DFT results

At the r²SCAN level, Li5PS [#123] (uniaxially strained by -0.8% along [001]) shows an average lateral strain of 0.184 %.

According to GGA-PBEsol, BaCaPdGa [#160] has an electrical resistivity at 300 K of 65.8 uOhm cm.

At the PET-OMAD-S+D3(BJ) (machine-learned potential) level, CdI2-type silicon(IV) sulfide shows an average κ_L at 300 K of 31.10 W m⁻¹ K⁻¹, a lattice thermal conductivity κ_⊥ (normal to c) at 300 K of 44.43 W m⁻¹ K⁻¹, a c-axis lattice thermal conductivity at 300 K of 4.444 W m⁻¹ K⁻¹ and an average lattice thermal conductivity of the isotopically pure crystal at 300 K of 31.68 W m⁻¹ K⁻¹.

According to PBEsol+SOC, ordered FeNi2Mg0.5Hg0.5N [#139] has a net magnetization of 0.41 μ_B/atom.

According to r2SCAN+rVV10, SnMg3O4 [P-4m2] has an E_form of -2.30 eV/atom.

At the GGA-PBEsol level, Al3Ni2 [#71] ((100)-plane biaxial strain: +1%) shows a volume per atom of 13.2 Å³ per atom.

At the HSEsol level, ordered Ge0.5Si4.5C [#25] (uniaxially strained by +2.4% along [100]) shows a computed E_gap of 0.00 eV.

According to HISS+SOC, YLuRu4Ge2Si2 [Amm2] has a volume per atom of 16.6 Å³ per atom.

According to rMGGAC, Na2MgSnSe4 [#82] has a hole effective mass (harmonic mean over directions) of 0.764 m_0.

At the WC level, La2InGa [P4/mmm] shows a volume per atom of 28.1 Å³ per atom.

According to r²SCAN, HfZrMoTe6 [P3m1] has a DOS near E_F (about ±0.2 eV) of 0.380 states/eV per atom.

According to HSE06, Sr2Au3Si [#25] has a DOS near E_F (about ±0.4 eV) of 0.359 states/eV per atom.

According to r²SCAN, CuCd2InSe4 [#8] (remark: without LO-TO splitting) has a highest phonon wavenumber at q = 0 (without LO–TO splitting) of 205 cm⁻¹.

At the HSE06 level, In2Al2NP3 [#38] shows a volume per atom of 19.9 Å³ per atom.

According to HSE06, cubic perovskite BaNbO3 has a DOS near E_F (about ±0.4 eV) of 0.208 states/eV per atom.

According to GW (G0W0 from PBE), NaNCO [R3m] (at 7.5 GPa) has a computed direct gap E_g,dir of 8.080 eV.